DFT results

## rock-salt cadmium telluride (Fm-3m, no. 225), in the HgTe lattice
DFT-PBEsol results
density of states within about 0.2 eV of the Fermi energy: 0.438 states/eV per atom
average Fermi velocity: 5.795 10⁵ m/s
Hill shear modulus: 21.07 GPa
E<sub>Hill</sub>: 56.19 GPa
elastic stiffness constant C<sub>11</sub>: 101.9 GPa
elastic stiffness constant C<sub>12</sub>: 33.30 GPa
experimental value: unstrained CdTe (F-43m): shear modulus 14.2 GPa, Young's modulus 36.5 GPa (polycrystal, 298 K, hot-pressed)

## silver aluminum telluride (P-3m1, no. 164), (0001) plane strained biaxially by +1.5%
PW91 results
density of states within about 0.2 eV of the Fermi energy: 0.168 states/eV per atom
average Fermi velocity: 4.286 10⁵ m/s
strain-induced change in total energy: 2.706 meV/atom
mean in-plane stress (negative in compression): 1.145 GPa

## Ge<sub>2</sub>PBr, 2D sheet, isotropic in-plane strain of -2%
HSEsol results
calculated lowest direct bandgap: 1.759 eV

## YCr<sub>3</sub>Fe<sub>4</sub>O<sub>12</sub> (C2/m, no. 12)
PBE+U results
a-axis lattice constant: 10.49 Å
cell parameter along the b axis: 7.566 Å
cell length c: 7.463 Å
β (conventional cell): 134.0 degrees

## sudburyite (palladium antimonide) (P6<sub>3</sub>/mmc, no. 194), (10-10) plane strained biaxially by +1.5%
MACE-MPA-0 (machine-learned potential) results
lowest zone-center optical phonon frequency (negative if imaginary): 68.23 cm^-1

## La<sub>7</sub>Mn<sub>2</sub>Al (P4/mbm, no. 127)
DFT-PBE results
mean atomic volume: 30.6 Å^3/atom

## Cd3ZnS4 (Pm)
DFT (LDA) results
remark: doubtful: it includes the strain energy of another functional's geometry
formation enthalpy: -0.71 eV/atom

## Ti<sub>3</sub>Nb<sub>2</sub>Cu<sub>5</sub> (P3m1, no. 156)
PET-OMat-S (machine-learned potential) results
lowest zone-center optical phonon frequency (negative if imaginary): -45.10 cm^-1

## PbBi<sub>2</sub>Te<sub>4</sub>, 2D sheet
MACE-MPA-0 (machine-learned potential) results
remark: without LO-TO splitting
highest phonon wavenumber at q = 0 (without LO–TO splitting): 164 cm^-1

## TiMoS<sub>4</sub> (P-6m2, no. 187)
PBE+D3(BJ) results
lowest zone-center optical phonon frequency (negative if imaginary): 33.96 cm^-1

## Zn<sub>2</sub>SSe (P3m1, no. 156), (0001) plane strained biaxially by -1.5%
MS2 results
calculated lowest direct bandgap: 1.725 eV

## cobalt chloride, 2D sheet, uniaxial ΔL/L<sub>0</sub> = +2% along the in-plane direction orthogonal to a shortest lattice vector
PBE+U results
conduction band minimum below the vacuum level: 4.82 eV

## Sc2TaVO8 (I-4), -2% biaxial strain in the (001) plane
DFT-PBEsol results
hole effective mass (harmonic mean over directions): 1.959 m0
strain-induced change in total energy: 11.28 meV/atom
mean in-plane stress (negative in compression): -8.815 GPa

## ScAlN<sub>2</sub> (P4/mmm, no. 123), under an applied pressure of 9 GPa
DFT-PBE results
a-axis lattice constant: 3.024 Å
cell length c: 4.294 Å
crystal density: 4.228 g cm⁻³
average nearest-neighbor distance: 2.138 Å
d<sub>min</sub>(Al–any atom): 2.138 Å

## Mn<sub>2</sub>FePd<sub>3</sub> (Pmmm, no. 47)
LAK results
remark: not the ground state
density of states within about 0.2 eV of the Fermi energy: 0.422 states/eV per atom
spin polarization P close to the Fermi level: -45.09 %
max. atomic spin moment m<sub>s</sub>: 4.048 μB

## SnSi<sub>7</sub>Ge<sub>8</sub> (P-4m2, no. 115), under an applied pressure of 6 GPa
PET-OMat-S (machine-learned potential) results
mean atomic volume: 21.2 Å^3/atom

## Na<sub>2</sub>Pt (P6<sub>3</sub>/mmc, no. 194), (10-10) plane strained biaxially by +1.5%
DFT-PBE results
mean atomic volume: 22.0 Å^3/atom

## TaNb<sub>2</sub>VN<sub>4</sub> (R3m, no. 160)
revPBE results
formation enthalpy: -1.02 eV/atom

## Be<sub>3</sub>InPBi<sub>2</sub> (P-6m2, no. 187)
LAK results
density of states within about 0.2 eV of the Fermi energy: 0.351 states/eV per atom

## NaSbSTe (Pmm2), at 4 GPa
DFT-PBE results
mean atomic volume: 24.6 Å^3/atom

## MgSnO<sub>2</sub> (P4/nmm, no. 129)
DFT-PBEsol results
calculated E<sub>gap</sub>: 1.76 eV

## Sn<sub>4</sub>AsF<sub>4</sub>Cl (Cm, no. 8), under an applied pressure of 3 GPa
rev-vdW-DF2 results
remark: doubtful: the gap is so narrow that the bands may be crossed or inverted
calculated lowest direct bandgap: 0.186 eV

## SnGeO4 (I-4m2)
DFT-r2SCAN results
lowest zone-center optical phonon frequency (negative if imaginary): 151.9 cm^-1

## hcp rhenium, (11-20) plane strained biaxially by +3%, remaining dimensions unchanged
PET-OMat-S (machine-learned potential) results
lowest zone-center optical phonon frequency (negative if imaginary): 16.77 cm^-1